DFT results

At the r2SCAN level, the AlIn3Pd4 (110) surface (space group P4/mmm) (8.9 Å slab) shows a surface energy σ of 0.96 J m-2.
At the r2SCAN level, the Ba3O6Ti2 (101) surface (space group I4/mmm) (7.8 Å slab) shows a surface energy σ of 0.93 J m-2.
According to r²SCAN+D3(BJ)-ATM, the (010) surface of Ca2ScOsO6 (space group P21/c) (11.2 Å film) (remark: not the ground state; doubtful: it includes the strain energy of another functional's geometry) has a surface energy σ of 1.74 J m-2.
At the LDA level, the Cu5Ni2Pt (100) surface (space group I4/mmm) (7.2 Å slab) (remark: doubtful: it includes the strain energy of another functional's geometry) shows a surface energy σ of 2.55 J m-2.
At the r²SCAN+rVV10 level, the (101) surface of Co2Ni (space group I41/amd) (10.3 Å film) (remark: doubtful: it includes the strain energy of another functional's geometry) shows a surface energy σ of 3.05 J m-2.
At the rigid-ion Morse (force field) level, the (10-11) facet of geikielite (MgO3Ti) (4.2 Å slab) (remark: doubtful) shows a surface energy σ of 1.12 J m-2.
At the r²SCAN+SOC level, the CuGe2PtSr (100) surface (space group I-4m2) (8.6 Å slab) shows a surface energy σ of 0.93 J m-2.
According to LDA, the FeGaPt2 (100) surface (space group I4/mmm) (7.8 Å slab) (remark: doubtful: it includes the strain energy of another functional's geometry) has a surface energy σ of 2.20 J m-2.
At the N12 level, the NbSc2Zn (110) surface (space group P4/mmm) (6.5 Å slab) shows a surface energy σ of 1.39 J m-2.
At the PBEsol level, the BiGa2Sn2 (100) surface (space group P4/mbm) (12.8 Å slab) shows a surface energy σ of 0.40 J m-2.
At the PET-MAD-S 1.6 (machine-learned potential) level, the InPd7Sb2 (100) surface (space group I4/mmm) (4.0 Å slab) shows a surface energy σ of 1.23 J m-2.
According to r2SCAN, the (100) surface of Ag2In3 (space group C2/m) (9.0 Å film) has a surface energy σ of 0.39 J m-2.
At the r2SCAN level, the (101) surface of Sc2Cu2Sn (space group P4/mbm) (9.3 Å film) shows a surface energy σ of 1.51 J m-2.
At the HISS level, the Al5Pd6 (001) surface (space group Immm) (19.3 Å slab) (remark: doubtful: it includes the strain energy of another functional's geometry) shows a surface energy σ of 1.44 J m-2.
According to r²SCAN+rVV10, the (010) surface of LaCrOSe2 (space group C2/m) (5.8 Å film) (remark: doubtful: it includes the strain energy of another functional's geometry) has a surface energy σ of 1.21 J m-2.
At the HSE06 level, the CuLa3 (100) surface (space group Imm2) (3.6 Å slab) (remark: doubtful: it includes the strain energy of another functional's geometry) shows a surface energy σ of 0.89 J m-2.